Simulation summary

Calculations on TiNi5Te2 (I4/mmm) (no spin) with r²SCAN yield a volume per atom of 16.6 Å³ per atom.